Calculated properties

Crystal & Space group & Case & Functional & Remark & Result \\
\hline
oxygen vacancy (V_O) in amorphous indium gallium oxide with In:Ga = 1:1 & - & realization no. 8 of the 180-atom cell & HISS & a learned potential made the glass; not checked against measurements; corrected for the glass's own relaxation & transition level below conduction band (+2/0, between each charge's most stable site) -0.02 eV \\
α-cristobalite-type SiO2(101) with 4.9 CH3/nm² attached to surface silicon atoms & - & surface Si atom (bonded to 3 O, and to F of the adsorbate; 2.3 Å below the adsorbate-free surface's top heavy atom) beside reacted WF6 (split into CH3F5W (with CH3 from the slab, with no bond to the surface) and F (on Si)), coverage = 0.61/nm2 & HSE06 ΔSCF on r2SCAN+rVV10 geometries & its lab check passed, but had no case like this; other products may be lower & core-level Si 2p3/2 binding energy (from the vacuum level of the adsorbate-free surface, calibrated to one measured line) 108.19 eV; core-level Si 2p3/2 binding-energy shift (relative to the substrate's own line) 0.73 eV \\
OH-terminated m-HfO2(-111) (terminal OH: 2.3 nm⁻², bridging OH: 2.3 nm⁻²) & - & Cl atom (bonded to Mo, and to Hf of the surface) of intact adsorbed MoO2Cl2, coverage = 0.76/nm2 & PBEsol ΔSCF on r2SCAN+rVV10 geometries & not checked against measurements & core-level Cl 2p3/2 binding-energy shift (relative to Cl bonded to Mo in gaseous MoO2Cl2) -2.82 eV \\
bare Ru(0001) versus amorphous TiO2 with 4.1 OH per nm² & - & initial uptake of (2,4-dimethylpentadienyl)(ethylcyclopentadienyl)ruthenium with no inhibitor, precursor at 10 Pa & transition-state theory on optB88-vdW//r2SCAN+rVV10 (no better than guessing on published processes) & r2SCAN+rVV10 missed its lab check on sticking probabilities; first steps on ideal surfaces, not a film's selectivity; one patch of a glass that a learned potential made; the limits are for a further step that takes 1 s or no time; this approach missed its lab check on selectivity; uptake on Ru(0001) may be too high; uptake on TiO2 may be too low & lower limit of log10 of the uptake rate on Ru(0001) over that on TiO2 (250 °C) 0.0; upper limit of log10 of the uptake rate on Ru(0001) over that on TiO2 (250 °C) 2.3 \\
surface reaction C5H5* → cyclo[CCHCHCHCH]* + H* over Mo(110) & - & - & harmonic transition-state theory on optB88-vdW//rev-vdW-DF2 & the same calculation in rev-vdW-DF2 missed its lab check on barriers & log10 of the forward rate constant in s⁻¹ (200 °C) 5.7; log10 of the forward rate constant in s⁻¹ (300 °C) 6.9; log10 of the forward rate constant in s⁻¹ (400 °C) 7.8; log10 of the backward rate constant in s⁻¹ (300 °C, per site at unit coverages) 3.6 \\
aqueous cleavage of the Si-O bond of Si(CH2NH2)(OH)2-OSiH3 (a cluster model of a low-k film or a silane's monolayer) by acid hydrolysis with H3O⁺ & - & extra explicit waters: 3, etchant: 1 M, mechanism: associative & ωB97M-V/SMD//B3LYP-D4 & this method missed its lab check & Gibbs energy barrier at 25 °C (largest rise from the reactants or any minimum reached first) 69.6 kJ/mol; log10 of the Eyring rate per bond in s⁻¹ (25 °C, 1 mol/L of etchant) 0.6 \\
B6O & R-3m & - & r2SCAN+rVV10//rev-vdW-DF2 & not checked against measurements & harmonic enthalpy of formation at 298 K (from α-boron and O2 gas at 1 bar) -0.750 eV/atom \\
InGaZnO4 (amorphous, quench rate = 3 K/ps) & - & Ga atom (bonded to 4 O; 2.93 Å from the defect) at an O vacancy holding two H (charge 0; as two H on metals; the missing O was bonded to 3 Ga; nearest metals Ga at 1.6 Å, Ga at 2.1 Å, Ga at 2.8 Å, Ga at 2.9 Å and Zn at 3.3 Å) & DFT (r2SCAN) & such values missed their lab check; a learned potential made the glass; includes a lasting rearrangement of the glass & quadrupole coupling C_Q of ⁷¹Ga 18.2 MHz; field-gradient asymmetry η 0.71 \\